Calculated properties

reaction Al(CH3CH(CH2)CH3)3Cl* + Ni(tmeda)Cl* → Ni(CH3CH(CH2)CH3)(tmeda)Cl* + Al(CH3CH(CH2)CH3)2Cl* on Al-terminated NiAl(100), tmeda: tetramethylethylenediamine by optB88-vdW//rev-vdW-DF2 (remark: the same calculation in rev-vdW-DF2 missed its lab check; close to its periodic image, so may depend on the cell's size; only an estimate, as no saddle converged) -> transition-state energy relative to the separately adsorbed reactants 2.71 eV
bare monoclinic HfO2(001), Si atom (bonded to 4 Cl, and to 2 O of the surface) of intact adsorbed SiCl4, coverage 0.95 per nm² by HSE06 ΔSCF on r2SCAN+rVV10 geometries (remark: not checked against measurements; the surface is metastable, as it has a lower form; at best metastable, as a reacted form is lower) -> Si 2p3/2 chemical shift referenced to the silicon atom bonded to 4 Cl in the free SiCl4 molecule -2.16 eV
Ir(111), with a quarter layer of O in fcc hollows (2×2), after adsorbing 23.6 F per nm², 1.02 nm² cell by r2SCAN+rVV10 (remark: a rebuilt layer, which a real surface needn't reach; from a provisional projection) -> mean ICOHP in the starting surface of the iridium–iridium back bonds that remain intact, surface Ir subsequently bonded to 1 added F -1.46 eV, mean ICOHP of the intact Ir–Ir back bonds after modification, for surface Ir bonded to 1 added F -1.53 eV
ZrO2/SiO2 on a (001)-oriented silicon substrate, O atom (bonded to 2 Si at 1.63 to 1.64 Å with an angle of 166°; 2.8 Å from the defect's centre; 2.8 Å into the amorphous SiO2 from the Si/SiO2 interface at the channel's upper face) at interstitial H (charge 0; spin moment 1 μB; 1.3 Å into the amorphous SiO2 from the Si/SiO2 interface at the channel's upper face) in a stack by r2SCAN ΔSCF on HSE06 geometries (remark: atoms' shifts narrowly missed their lab check; one small model of the interface; the mean of any spin-split line) -> O 1s BE shift vs. the mean BE inside defect-free a-SiO2 on the channel's top surface -0.03 eV
perovskite SrTiO3 with 4 Ca for Sr and 4 Zr for Ti in 8 formula units, one quasi-random cell, stress-free, space group P1, pseudocubic axes a ≤ b ≤ c by LDA (remark: not checked against measurements; the perovskite cell's tilts and polarity may come from its cation order; omits the quantum motion that keeps real SrTiO3 non-polar; includes local shifts around the defects) -> average Ti polar off-centering along a 0.010 Å, mean Ti polar displacement along the b axis 0.038 Å, site-averaged Ti polar displacement δ_c 0.031 Å
bare α-Al2O3(0001), Cl atom (in BCl2; bonded to B) of the adsorbed product of the step BCl3 → BCl2* + Cl*, coverage 0.73 per nm² by r2SCAN ΔSCF on r2SCAN+rVV10 geometries (remark: its lab check passed, but had no case like this; the product may have lower forms) -> Cl 2p3/2 BE (vs. E_vac of the adsorbate-free surface, one-point calibration to experiment) 206.79 eV
amorphous multicomponent oxide with In, Ga and Zn cations in a mole ratio of 1:1:2, Ga atom (bonded to 4 O; 3.32 Å from the defect) at an O vacancy (charge +2; the missing O was bonded to 2 In and 2 Zn; nearest metals Zn at 1.8 Å, In at 2.3 Å, In at 2.3 Å, Zn at 2.8 Å and Ga at 3.3 Å) by r²SCAN (remark: such values missed their lab check; a learned potential made the glass) -> ⁷¹Ga quadrupole coupling constant (C_Q) -15.9 MHz, η_Q 0.50
β-N4Si3 (space group P63/m), O-B pair (ON–BSi), on the N site with 3 Si neighbours at a mean 1.73 Å, net spin 0 μB at charge 0 and 1 μB at charge -1 by r²SCAN (remark: one charge is never the lowest (negative U); such barriers missed their lab check, and real ones can be far lower) -> classical activation energy for electron capture at charge 0, from the CC diagram 0.20 eV, classical h⁺ capture barrier (CCD curve crossing, q_initial = -1) 2.00 eV
unmodified aluminum (111), ordered monolayer of the alkyne C20H38 (R-C≡CH → RCC* + ½ H2, R = octadecyl), 4.84 molecules per nm², 1 per cell by rev-vdW-DF2 (remark: this kind of calculation missed its lab check; such tilts were far too large) -> tail-group tilt (from surface normal) 35 degrees
a shorted capacitor of polar (Pca21) ZrO2 (001) between W(110) electrodes, 8 cation planes thick, bcc W strained to fit the film, abrupt single-domain model, polarization counted from cubic fluorite, with 1/2 N added for each outermost cation at its top interface, at the bottom electrode by TASK on r2SCAN+rVV10 geometries (remark: the same calculation in r2SCAN+rVV10 missed its lab check; includes any change in the interface's bonding) -> change in electron barrier height on polarisation reversal (pointing away from the electrode minus towards it) -0.39 eV
solid C12H37B2N5Si2 (SMILES CN(C)B(N[Si](C)(C)C)N(B(N(C)C)N(C)C)[Si](C)(C)C), molecular crystal, space group P21/c, 4 formula units per primitive cell by rev-vdW-DF2 (remark: this method missed its lab check on differences between like compounds; probably too high, as the crystal has no thermal expansion or disorder) -> S_gas − S_solid at 298 K and 1 bar 242 J/(mol K)
amorphous In-Zn oxide (In:Zn = 1:3), O atom (bonded to 1 In and 3 Zn; 2.81 Å from the defect) at an O vacancy with one H 4.1 Å away (charge -1; as H on metal; the missing O was bonded to 1 In and 3 Zn; the metals nearest to the vacant site are In at 1.4 Å, Zn at 1.8 Å, Zn at 2.1 Å, Zn at 2.7 Å and Zn at 3.3 Å) by r²SCAN (remark: such values missed their lab check; a learned potential made the glass; it may ionize in a larger cell; metals trap two of the electrons, and in HSE06 such forms are almost never as stable as charge +1) -> ¹⁷O QCC (C_Q) 3.17 MHz, η_Q 0.35
the aqueous cleavage of the Ge-O bond of Ge(OH)3-OSiH3 (a cluster model of SiGe's oxide) by OH⁻, no further explicit waters, etchant at 1 mol/L, associative path by r2SCAN-D4/SMD//B3LYP-D4 (remark: this method missed its lab check; with so few waters the barrier may be far off) -> ΔG‡ at 25 °C (maximum rise in G from the reactants or any prior minimum) 42.5 kJ mol⁻¹, log₁₀(k_TST/s⁻¹) per bond (25 °C, [etchant] = 1 M) 5.3
bixbyite In2O3, vacancy-F pair (VIn–FO), on the In site with 6 O neighbours at a mean 2.19 Å, net spin 1 μB at charge +1 and 0 μB at charge 0 by HISS (remark: one charge is never the lowest (negative U); such barriers missed their lab check, and real ones can be far lower) -> classical activation energy for electron capture at charge +1, from the CC diagram 0.03 eV, Marcus barrier for conduction-band electron capture by the +1 charge state 0.03 eV
α-Ga2O3 (space group R-3c), interstitial Al, charge +3 by PBEsol (partly with r2SCAN force constants) + T-matrix (remark: not checked against measurements; the defect's scattering is probably a little low; a charged defect's resonance can depend on the cell's size) -> lowest resonant phonon-scattering frequency, sharp or broad, from the scattering phase shifts 3.1 THz
amorphous Ga-Zn mixed oxide with a molar Ga-to-Zn ratio of 1:5, Zn atom (bonded to 4 O; 3.03 Å from the defect) at interstitial H (charge +1; as a hydroxyl; nearest metals Ga at 2.5 Å, Zn at 2.6 Å, Zn at 2.9 Å, Zn at 2.9 Å and Zn at 3.0 Å) by r²SCAN (remark: not checked against measurements; a learned potential made the glass; without the cell's charged background, about 0.2 eV higher per unit of positive charge; with the core hole its sign may differ) -> initial-state chemical shift of the Zn 1s binding energy from its mean in the defect-free film 0.08 eV, initial-state chemical shift of the Zn 1s XPS binding energy from the same atom's defect-free value 0.10 eV
amorphous In-Zn mixed oxide with a molar In-to-Zn ratio of 5:1, In atom (bonded to 6 O; 2.16 Å from the defect) at an O vacancy with one H 4.1 Å away (charge +1; as H on metal; the missing O was bonded to 4 In; the metals nearest to the vacant site are In at 2.2 Å, In at 2.3 Å, In at 2.5 Å, In at 2.7 Å and Zn at 2.9 Å) by r²SCAN (remark: such values missed their lab check, which had only other elements; a learned potential made the glass) -> ¹¹⁵In C_Q -309 MHz, η_Q 0.37
wurtzite GaN (space group P63mc), Ru-on-Ga substitution (RuGa), charge 0, spin 1/2, about Cs symmetry, nucleus: Ga with 4 N at 1.94 to 1.95 Å, 3.17 Å from the atom with the most spin, mean of 2 alike by r2SCAN on HSE06 geometries -> ⁶⁹Ga quadrupole coupling constant -3.64 MHz, atomic spin population (Voronoi partitioning) 0.000 electrons
GaAs (F-43m) with Hg on 6.25% of the Ga sites (1.4×10²¹ cm⁻³), periodic array of neutral dopants, at the undoped r2SCAN lattice, no spin-orbit coupling by HSE06 on r2SCAN geometries (remark: not checked against measurements) -> Fermi level position below the valence band maximum 0.310 eV, depth of the Fermi level below the CBM 1.456 eV
OH-terminated α-cristobalite SiO2(101) with 4.9 single Si-OH groups per nm², band of the Si-O stretch of OH bonded to Si (2 modes per cell) at the reacting site after the step O-HfBr3* + NH3 → O-HfBr2(NH2)* + HBr (earlier: HfBr4 binds at O-H and loses Br as HBr), 1.6 nm² cell by r2SCAN+rVV10 (remark: the product may have lower forms) -> average bond length for the stretching mode 1.612 Å, Cartesian force constant of the bonded pair projected onto the bond axis 29.0 eV/Å²
CSi (10-14) surface (space group P63mc), 4H polytype, 16.5 Å slab, relaxed in the 1×1 cell, cut between atomic planes 0.16 Å apart, with Si outermost on one side and C on the other by r²SCAN (remark: may depend on the slab's thickness) -> WF (on the side cut with Si outermost) 5.00 eV, WF (on the side cut with C outermost) 4.67 eV
polar orthorhombic (Pca21) HfO2 with Ti on 6.25% of the cation sites, (001) film at 0% biaxial strain, one quasi-random Hf30Ti2O64 cell, uniform polarization reversal through the tetragonal structure by GGA-PBEsol (remark: not checked against measurements) -> switching barrier E_b 66.6 meV per formula unit, energy of the switched state referenced to the as-built state, dopants staying on the same sites 1.9 meV per formula unit, ½ΔP on switching, c-axis component 54.6 μC/cm²
h-BN, O-O pair (ON–ON), at the measured lattice, charge -1, C1 symmetry, atom: the defect's O with the shorter distance to its nearest B, with 2 B as neighbours by GGA-PBEsol -> largest wavenumber from the one-atom partial Hessian (rest of the lattice frozen) 950 cm⁻¹
gaseous SiF(NMe2)3, name: tris(dimethylamino)fluorosilane by binary-encounter-Bethe (BEB) theory on G0W0 levels//ωB97X-D3(BJ) (remark: not checked against measurements) -> total electron-impact ionization cross section Q_ion(70 eV) 29.3 Å², total electron-impact ionization cross section Q_ion(100 eV) 28.7 Å², total electron-impact ionization cross section Q_ion(200 eV) 23.0 Å², total electron-impact ionization cross section Q_ion(500 eV) 13.6 Å², total electron-impact ionization cross section Q_ion(1000 eV) 8.27 Å²
C2SiTi3 (space group P63/mmc), vacancy-mediated migration of Mn, on Si's site, paired with a vacancy of Si by PBEsol on r2SCAN geometries (remark: not checked against measurements) -> binding energy of the solute–vacancy pair (positive values mean binding) 0.01 eV
a single Ru adatom on Cu(110) under 1.5% of biaxial compression by r2SCAN+rVV10 -> energy change on swapping places with a surface atom -0.176 eV
aqueous oxidation of the Si-Si bond of SiH2-SiH2 in the ring SiH2(SiH2)5 (a cluster model of amorphous silicon) by peracetic acid, 3 further explicit waters, etchant at 1 mol/L, one-step oxidation by LC-ωPBE-D3(BJ)/SMD//B3LYP-D4 (remark: this method missed its lab check) -> ΔG(separated reactants → reactant complex) at 25 °C 27.6 kJ mol⁻¹, Gibbs energy of the transition state relative to the separated reactants (2 Si-O bonds form, Si-Si breaks, O-O breaks and 4 H transfers, 25 °C) 137.8 kJ mol⁻¹, ΔG_PC relative to isolated reactants (T = 25 °C) -449.5 kJ mol⁻¹
bare cubic TaN(100), distorted, intact adsorbed TaCl5, coverage 0.65 per nm² by r2SCAN on r2SCAN+rVV10 geometries (remark: the thin slab distorts; the surface is metastable, as it has a lower form) -> post-adsorption work function φ 4.62 eV
a-InGaZnO4 (cooling rate 270 K/ps), O atom (neighbours Ga at 1.82 Å (which has 4 O), Ga at 1.88 Å (4 O), In at 2.28 Å (6 O); 2.59 Å from the defect) at an O vacancy (charge 0; the missing O was bonded to 2 In and 1 Ga; nearest metals In at 1.7 Å, In at 2.1 Å, Ga at 2.4 Å, Ga at 3.1 Å and Ga at 3.4 Å), 1 eV broadening, energy scale calibrated to ZnO's measured peak by LAK with a full core hole on r2SCAN geometries (remark: such values missed their lab check; a learned potential made the glass; the structure isn't a minimum in HSE06) -> E_onset (O K-edge, σ = 0.25 Mb) 532.22 eV, center of gravity of the O K-edge absorption from 528 to 548 eV 538.27 eV, energy position of peak 1 of 3 in the O K-edge X-ray absorption near-edge structure 534.5 eV, absorption peak position E_peak at the O K edge (peak 2 of 3) 539.4 eV, O K-edge XANES peak position (peak 3 of 3) 546.3 eV
amorphous multicomponent oxide with In, Ga and Zn cations in a mole ratio of 5:1:3, O atom (neighbours Ga at 1.82 Å (which has 4 O), Zn at 1.94 Å (4 O), Zn at 2.10 Å (5 O)), defect-free, quenched sample 5, 1 eV broadening, energy scale calibrated to ZnO's measured peak by LAK with a full core hole on r2SCAN geometries (remark: not checked against measurements; a learned potential made the glass) -> O K-edge absorption cross section at the 1st of 2 peaks 1.01 Mb, σ_peak (O K-edge, 2nd of 2 peaks) 0.81 Mb
indium aluminum arsenide (InAl3As4) (space group P-43m), Mg in an interstitial position (Mg_i), an ordered alloy, with the pure elements as reservoirs by r2SCAN with HSE06 band edges (remark: a lower state may be missing; not checked against measurements) -> defect formation energy at mid-gap 1.16 eV, defect charge state q (E_F at midgap) 2 e
amorphous multicomponent oxide with In, Ga and Zn cations in a mole ratio of 4:1:1, O atom (bonded to 2 In and 1 Ga; 2.54 Å from the defect) at an O vacancy holding one H (charge -1; as H on metal; the missing O was bonded to 2 In, 1 Ga and 1 Zn; nearest metals In at 1.7 Å, Ga at 1.8 Å, Zn at 2.3 Å, In at 2.5 Å and Zn at 3.8 Å) by HSE06 on r2SCAN geometries (remark: such values missed their lab check; a learned potential made the glass; metals trap two of the electrons, and in HSE06 such forms are almost never as stable as charge +1) -> ¹⁷O QCC (C_Q) 6.28 MHz